DFT results

r2SCAN meta-GGA predicts that MgCdHg2Te4 [Pmm2] (+0.75% uniaxial strain along [001]) has a largest Hg–ligand distance in the first coordination shell of 2.856 Å and an average strain perpendicular to the loading direction of -0.298 %.

GGA-PBEsol gives ordered Cd0.25Hg0.25Zn0.5S [Cm] (-2% equibiaxial strain in (100)) a largest Hg–ligand distance in the first coordination shell of 2.512 Å and an out-of-plane strain normal to (100) of 1.568 %.

GGA-PBEsol gives Hg4Cr2As3I3 [Pm] (-0.75% equibiaxial strain in (100)) a largest Hg–ligand distance in the first coordination shell of 3.333 Å and an out-of-plane strain normal to (100) of 0.929 %.

DFT-LDA predicts that Hg2Cd2SeSTe2 [Pmm2] (-0.5% biaxial strain in the (001) plane) has a largest Hg–ligand distance in the first coordination shell of 2.771 Å and an out-of-plane strain normal to (001) of 0.734 %.

PBE+D3(BJ) gives HgPBr [Cm] (+1.5% biaxial strain in the (001) plane) a largest Hg–ligand distance in the first coordination shell of 2.588 Å and an out-of-plane strain normal to (001) of -0.565 %.

PBE+D3(BJ) predicts that Hg3S2Te [C2] (+2.4% equibiaxial strain in (100)) has a largest Hg–ligand distance in the first coordination shell of 2.446 Å and an out-of-plane strain normal to (100) of -2.011 %.

GGA-PBEsol predicts that Hg2ZnTe3 [C2] (+1% uniaxial strain along [001]) has a largest Hg–ligand distance in the first coordination shell of 2.739 Å and an average strain perpendicular to the loading direction of -0.357 %.

r2SCAN meta-GGA predicts that ordered Hg0.25Zn0.75Se0.5Te0.5 [Pmm2] (-0.5% equibiaxial strain in (001)) has a largest Hg–ligand distance in the first coordination shell of 2.796 Å and an out-of-plane strain normal to (001) of 0.599 %.